Computed values

1. Cs3Pr3NpS8 [R-3m]: r²SCAN+rVV10 non-4f contribution to the total magnetic moment 0.00 μB per formula unit
2. Fe3Er2Si5 [P4/mnc, No. 128]: DFT (r2SCAN) non-4f contribution to the total magnetic moment 0.00 μB per formula unit
3. Cu3ErBa2O6 [P4/mmm, No. 123]: DFT (r2SCAN) non-4f contribution to the total magnetic moment 0.00 μB per formula unit
4. Cu6NdO8Cl [Fm-3m, No. 225]: DFT (r2SCAN) (remark: 4f levels left out) non-4f contribution to the total magnetic moment 2 μB per formula unit, μ₀M (excl. 4f moments) 0.12 T, percent spin polarization at the Fermi level excluding 4f moments 88
5. CuEr2B4O10 [P21/c, No. 14]: DFT (r2SCAN) non-4f contribution to the total magnetic moment 1 μB per formula unit, μ₀M (excl. 4f moments) 0.077 T
6. TbBiNi2O6 [R3]: r²SCAN+U non-4f contribution to the total magnetic moment 0.00 μB per formula unit
7. Ni10TmSi2 [P4/nmm, No. 129]: DFT (r2SCAN) non-4f contribution to the total magnetic moment 0.65 μB per formula unit, μ₀M (excl. 4f moments) 0.051 T, percent spin polarization at the Fermi level excluding 4f moments -24
8. CoDy2BaO5 [Pnma, No. 62]: r²SCAN+U non-4f contribution to the total magnetic moment 0.00 μB per formula unit
9. Fe2Tb2Si2C [C2/m, No. 12]: DFT (r2SCAN) non-4f contribution to the total magnetic moment 0.00 μB per formula unit
10. Pa4ErO10 [I4/m, No. 87]: DFT (r2SCAN) (remark: 4f levels left out) non-4f contribution to the total magnetic moment 3 μB per formula unit, μ₀M (excl. 4f moments) 0.18 T, percent spin polarization at the Fermi level excluding 4f moments 97
11. HoCoSn [Pnma]: DFT (r2SCAN) non-4f contribution to the total magnetic moment 0.00 μB per formula unit
12. Al20Cr2Ho [Fd-3m, No. 227]: DFT (r2SCAN) non-4f contribution to the total magnetic moment 3.16 μB per formula unit, μ₀M (excl. 4f moments) 0.10 T, percent spin polarization at the Fermi level excluding 4f moments 2
13. BaHoFe2O5 [Pmma]: r²SCAN+U non-4f contribution to the total magnetic moment 0.00 μB per formula unit
14. GaFeNd3S7 [P63, No. 173]: DFT (r2SCAN) non-4f contribution to the total magnetic moment 0.00 μB per formula unit
15. Co8PrP5 [Pmmn, No. 59]: DFT (r2SCAN) non-4f contribution to the total magnetic moment 0.00 μB per formula unit
16. Sr2DyMoO6 [P21/c]: r²SCAN+U non-4f contribution to the total magnetic moment 1 μB per formula unit, μ₀M (excl. 4f moments) 0.084 T